Formula & Symmetry & Case & Functional & E$_{strain}$ [meV/atom] & τ [GPa] \\
\hline
Hg4ZnSe2Te3 & Imm2 & +3% shear strain between [001] and [010] & Stillinger-Weber (force field) & 1.826 & 0.646 \\